DFT results

formula; symmetry; method; result
ZnMnInS4; No. 74; r2SCAN meta-GGA; "log moment slope with log volume 0.41; hydrostatic bulk modulus 79.7 GPa"
Ca2Ir2Zn3Ga; No. 8; r2SCAN meta-GGA; "electrons per atom (filled shells, Ga 4p) 2.6; band centre from the Fermi level (filled shells, Ga 4p) -3.13 eV"
PdCuZn4; No. 12; r2SCAN meta-GGA; volume 13.5 Å³/atom
VMn2B4; No. 71; r2SCAN meta-GGA; "colour CIELAB (L*) 78; colour CIELAB (a*) -2; colour CIELAB (b*) 5; colour CIELAB (C*) 5"
Ca2La3Sb3O14; No. 166; r2SCAN meta-GGA; "field gradient Vzz (La) -17.0 ×10²¹ V/m²; field gradient's asymmetry (La) 0.74; quadrupole coupling size (La) 84.7 MHz; highest NQR line (La) 17.1 MHz; field gradient Vzz (Sb) -14.9 ×10²¹ V/m²; field gradient's asymmetry (Sb) 0.08"
SrPd(SeO3)2; No. 15; r2SCAN meta-GGA; "gap slope with pressure -6.5 meV/GPa; computed gap slope with log volume 0.30 eV; computed least direct gap slope with log volume 0.51 eV; hydrostatic bulk modulus 45.3 GPa"
Na2AgPaTe4; No. 10; r2SCAN+rVV10 shifted to the HSE06 gap; "refractive index at long wavelengths 3.05; electronic permittivity 9.32; refractive index at 589 nm 2.79; birefringence at long wavelengths 0.605; birefringence at 589 nm 0.357; onset of direct absorption at 1 per μm 1.08 eV"
Ba2Au4Ga3Sb; No. 115; r2SCAN meta-GGA; "width of hyperbolic range 0.00 eV; mean interband ε2 from 800 to 2500 nm 39"
MoRh2Al8; No. 71; r2SCAN meta-GGA; "states at the Fermi level per eV per atom of its element (Mo 4d) 0.27; states at the Fermi level per eV per atom of its element (Rh 4d) 0.17; states at the Fermi level per eV per atom of its element (Al 3p) 0.10"
La2Ir2Ga; No. 15; r2SCAN meta-GGA; "absorption of a small sphere in water (400 to 700 nm) 13 μm²/μm³; absorption of a small sphere in water (700 to 1350 nm) 4.8 μm²/μm³"
YAlO3 (yttrium monoaluminate); No. 167; r2SCAN meta-GGA; "hole mass (in the ab plane) 3.0 m_e; hole mass (along c) 0.57 m_e"
C17H9Cl2NO3Pb; No. 2; r2SCAN+rVV10; bulk modulus 14 GPa
Zn5Ga3; No. 65; r2SCAN meta-GGA; formation energy 0.08 eV/atom
Mn2VSbO6; P21/c; r2SCAN+U; "gap slope with pressure -4.4 meV/GPa; computed gap slope with log volume 0.82 eV; computed least direct gap slope with log volume 0.84 eV; log moment slope with log volume 0.12; hydrostatic bulk modulus 186 GPa"
PdCuGe; No. 12; r2SCAN meta-GGA; "shear modulus 33.9 GPa; Young's modulus 93.7 GPa; Poisson ratio 0.38; density 9.33 g/cm³; hydrostatic bulk modulus 124 GPa; universal anisotropy index 4.4"
CaGa2P2; No. 166; r2SCAN meta-GGA; "electron density of states mass 1.6 m_e; effective density of conduction states at 300 K 5.3e+19 per cm³; distance to the next conduction band 0.16 eV; hole mass 0.18 m_e; hole density of states mass 0.22 m_e; effective density of valence states at 300 K 2.6e+18 per cm³"